Computed values

At the r²SCAN+U level, triclinic CaF6V in P-1 shows a root-mean-square displacement of Ca along one axis at 298 K of 0.134 Å, a root-mean-square displacement of V along one axis at 298 K of 0.120 Å and a root-mean-square displacement of F along one axis at 298 K of 0.171 Å. According to r2SCAN meta-GGA, the 197Au Mössbauer resonance in tetragonal AuNiPd in P4/nmm has an Au quadrupole splitting of 0.28 mm/s, a gold electric field gradient (Vzz) of 2.63 ×10²¹ V/m² and an asymmetry parameter of the electric field gradient at Au of 0.00. According to r²SCAN+SOC, orthorhombic CMn2PZr in Cmcm has an orbital contribution to the Mn magnetic moment with spins oriented along the a axis of 0.011 μB and a Mn orbital magnetic moment (spin quantization axis along b) of 0.018 μB. According to r2SCAN meta-GGA, the 197Au Mössbauer resonance in monoclinic AsAuSi in C2 has an Au quadrupole splitting of 5.18 mm/s, a gold electric field gradient (Vzz) of 48.6 ×10²¹ V/m² and an asymmetry parameter of the electric field gradient at Au of 0.15. According to r2SCAN meta-GGA, the 193Ir Mössbauer resonance in orthorhombic CoFeIrV in Pmmm has an Ir quadrupole splitting of -1.69 mm/s, an iridium electric field gradient (Vzz) of -11.0 ×10²¹ V/m² and an asymmetry parameter of the electric field gradient at Ir of 0.04. According to r2SCAN meta-GGA, PdPtSi2 in P21/m has a platinum electric field gradient (Vzz) of 6.17 ×10²¹ V/m² and an asymmetry parameter of the electric field gradient at Pt of 0.23. At the r²SCAN+rVV10 level, the 197Au Mössbauer resonance in triclinic As2AuSn4 in P-1 shows an Au quadrupole splitting of 0.66 mm/s, a gold electric field gradient (Vzz) of 5.62 ×10²¹ V/m² and an asymmetry parameter of the electric field gradient at Au of 0.83. At the r²SCAN+rVV10 level, the 121Sb Mössbauer spectrum of U3TiSb5 in P63/mcm shows an average isomer shift relative to InSb of 0.72 mm/s. According to r2SCAN meta-GGA, tetragonal Ti5VZn2 in I4/mmm has a TC of 169 K, a magnetic ordering temperature in the mean-field approximation of 220 K, a Weiss temperature of 220 K and a bandwidth of spin-wave excitations of 130 meV. At the r²SCAN+rVV10 level, Zr5Al3C(0001) grown on CaAgAs(10-10) shows an interfacial dipole energy of -0.09 eV. At the r2SCAN meta-GGA level, BaAuInAl2 in I4mm shows a gold electric field gradient (Vzz) of 3.85 ×10²¹ V/m² and an asymmetry parameter of the electric field gradient at Au of 0.00. At the r2SCAN meta-GGA level, Mg2NbB6 in P6/mmm shows a light transmittance τv of a 10 nm layer of 39 %. At the r2SCAN meta-GGA level, Li2Mg6Au in P-3m1 shows a gold electric field gradient (Vzz) of 2.91 ×10²¹ V/m², an asymmetry parameter of the electric field gradient at Au of 0.00, a magnitude of CQ(Au) of 38.5 MHz and a highest Au NQR frequency of 19.2 MHz. According to HSE06+SOC, orthorhombic Au2Se4SnSr in I222 has an undoped b-axis Seebeck coefficient at 600 K of -20 μV/K. According to r2SCAN meta-GGA, trigonal Ag3Au2Y4 in P-3m1 has a gold electric field gradient (Vzz) of 6.08 ×10²¹ V/m², an asymmetry parameter of the electric field gradient at Au of 0.00, a magnitude of CQ(Au) of 80.4 MHz and a highest Au NQR frequency of 40.2 MHz. At the r2SCAN meta-GGA level, cubic Co7Ni9 in Pm-3m shows a n(Co 3d) per atom summed over filled states of 7.7, an occupied Co 3d band center relative to the Fermi level of -3.12 eV, a n(Ni 3d) per atom summed over filled states of 8.8 and an occupied Ni 3d band center relative to the Fermi level of -2.44 eV. According to r²SCAN+SOC, CaHfNi10 in Pmmm has an orbital contribution to the Hf magnetic moment with spins oriented along the a axis of -0.011 μB and a Hf orbital magnetic moment (spin quantization axis along b) of -0.013 μB. At the r²SCAN with HSE06 band edges level, substitutional Al on the Hf site in monoclinic Hf3O8Sn in P2 (1c position, (x, y, z) = (0.5, 0.5, 0), growth chemical potentials minimizing the defect's E_form) shows a midgap formation energy of 0.77 eV. At the r2SCAN meta-GGA level, tetragonal CaCeH5 in I41md shows an occupied Ce 4f band center relative to the Fermi level of -0.37 eV. At the r2SCAN meta-GGA level, orthorhombic NbPt6Ti5 in Cmmm shows a niobium electric field gradient (Vzz) of 1.56 ×10²¹ V/m². At the G0W0@HSE06 level, orthorhombic CsO3V in Pbcm (geometry: r2SCAN) shows a calculated Eg^dir of 5.91 eV. At the r²SCAN+U level, triclinic BiCu2F6 in P-1 shows a n(F 2p) per atom summed over filled states of 5.7 and a VBM-referenced center of mass of the occupied F 2p partial DOS of -5.44 eV. According to LC-ωPBE, cubic Fe2GeO4 in Fd-3m (r2SCAN+U relaxed structure) has a calculated bandgap of 8.0 eV. Experiment gives it an optical gap of 2.3 eV (spinel, single crystal, approximate, optical absorption edge). At the r²SCAN+SOC level, monoclinic Se3TaV in C2/m shows a magnetocrystalline anisotropy energy of 0.44 meV per magnetic atom.